{"formula": "a-InGaZnO4 (cooling rate 3 K/ps)", "case": "O atom (of those within 4 Å) whose 1s level changes most at an O vacancy (charge 0)", "xc": "r2SCAN with half a core hole", "remark": "such values missed their lab check; a learned potential made the glass; some sites may ionize in a larger cell; some sites include a lasting rearrangement of the glass", "mean O K-edge absorption centroid energy of the 5 O atoms bonded to 1 In and 2 Ga (window 528–548 eV, broadening 1 eV, energy scale calibrated to the measured peak of ZnO) [eV]": 539.11, "centroid of the O K-edge X-ray absorption spectrum between 528 and 548 eV, broadened by 1 eV, aligned to the experimental peak of ZnO and averaged over the 6 sites where O is coordinated by 1 In, 1 Ga and 1 Zn [eV]": 538.81, "shift in the O K-edge absorption threshold from that of the same atom with no defect, average of 31 sites [eV]": -0.46, "ΔE_onset (O K-edge XAS, same atom with defect minus without, min over 31 sites) [eV]": -1.18, "maximum signed shift among 31 sites of the O K-edge NEXAFS onset from that of the same atom in the defect-free cell [eV]": 0.14, "1σ width of the distribution of O K-edge absorption onset shifts over 31 sites [eV]": 0.34}